First-principles data

Compound, Case, Functional, Remark, Nearest-neighbor Ce-O distance (charge state +3) [Å], Displacement of Ce from the lattice site in charge state +3 [Å], Nearest-neighbor Ce-O distance (charge state 0) [Å], Displacement of Ce from the lattice site in charge state 0 [Å], Nearest-neighbor Ce-O distance (charge state -1) [Å], Displacement of Ce from the lattice site in charge state -1 [Å]
paratellurite (tellurium dioxide), Ce_Te defect, HSE06, this charge state isn't settled, 2.16, 0.93, 2.10, 0.28, 2.29, 0.49